Simulation summary

rhombohedral Pd3Au2In2Sn (space group R3m)
functional: PET-OMAD-S (machine-learned potential)
heat of formation: -0.28 eV per atom

tetragonal CdSn8 (space group I4/mmm)
functional: SevenNet-0 (machine-learned potential)
remark: doubtful: it relaxed to a cell whose proportions differ from the given one's by over 8%
heat of formation: 0.03 eV per atom

trigonal Mg6RhAg2 (space group P-3m1)
functional: BEEF-vdW
remark: doubtful: it includes the strain energy of another functional's geometry
heat of formation: -0.19 eV per atom

monoclinic Co8Pt3 (space group C2/m)
functional: vdW-DF2
remark: doubtful: it includes the strain energy of another functional's geometry
heat of formation: 0.03 eV per atom